Calculated properties

r²SCAN gives monoclinic MgCdZn4Se6 (space group Cm) (lattice fixed to that of MgCdZn4S6) a hole effective mass (harmonic mean over directions) of 0.400 m₀.

LDA predicts that CaAt2 (space group P-3m1) (+1% biaxial strain in the (0001) plane) has a hole effective mass (harmonic mean over directions) of 0.560 m₀.

r²SCAN gives Zn4HgSeTe4 (space group P1) (+2.4% biaxial strain in the (001) plane) a hole effective mass (harmonic mean over directions) of 0.186 m₀, a strain energy of 7.648 meV/atom and an average in-plane stress (σ_xx + σ_yy)/2 (tensile > 0) of 1.792 GPa.

TM gives rhombohedral As2SSe2 (space group R-3m) (ε_[11-20] = +1.2%, uniaxial) (remark: doubtful) a hole effective mass (harmonic mean over directions) of 0.377 m₀.

BEEF-vdW predicts that monoclinic CdZrSi2O7 (space group C2) (-4.5% strain along [100], no Poisson relaxation) has a hole effective mass (harmonic mean over directions) of 2.239 m₀.

GLLB-SC predicts that monoclinic B6As5Sb (space group Cm) (ε_biax = +1% in the (001) plane) has a hole effective mass (harmonic mean over directions) of 0.233 m₀.

HLE17 gives triclinic C4H5BrClN3 (space group P-1) (1.5 GPa) (remark: doubtful) a hole effective mass (harmonic mean over directions) of 1.814 m₀.

GAM gives Zn4SbP3Cl4 (space group Cm) a hole effective mass (harmonic mean over directions) of 0.455 m₀.

mBJ predicts that HfSn3O8 (space group P2) (remark: doubtful) has a hole effective mass (harmonic mean over directions) of 2.961 m₀.

As measured, unstrained Ge (Fd-3m) has a hole mass of 0.3 m_e (density-of-states). r²SCAN+rVV10 gives Ge-III (ε_biax = +1% in the (001) plane) a hole effective mass (harmonic mean over directions) of 0.457 m₀, a strain energy of 2.217 meV/atom and an average in-plane stress (σ_xx + σ_yy)/2 (tensile > 0) of 1.692 GPa.

SCAN gives hexagonal KSnAs (space group P6_3mc) (ε_biax = +1% in the (10-10) plane) a hole effective mass (harmonic mean over directions) of 0.345 m₀, a strain energy of 1.183 meV/atom and an average in-plane stress (σ_xx + σ_yy)/2 (tensile > 0) of 0.568 GPa.

GGA-PBEsol predicts that rhombohedral ordered Cd0.25Zn0.75O (space group R-3m) (ε_biax = +1% in the (0001) plane) (remark: doubtful: the gap is so narrow that the bands may be inverted) has a hole effective mass (harmonic mean over directions) of 0.758 m₀.

SCAN gives tetragonal ordered Ga0.8Al0.2As (space group I-4) a hole effective mass (harmonic mean over directions) of 0.137 m₀.

PBEsol+D3(BJ) gives triclinic La2AgAuO4 (space group P-1) (ε_[010] = +2%, uniaxial) a hole effective mass (harmonic mean over directions) of 0.862 m₀.

r²SCAN+D3(BJ) predicts that C10H8BrAs3O2 (space group P21/m) has a hole effective mass (harmonic mean over directions) of 1.384 m₀.

SCAN predicts that trigonal LaLuCu2O4 (space group P-3m1) (remark: doubtful) has a hole effective mass (harmonic mean over directions) of 1.673 m₀.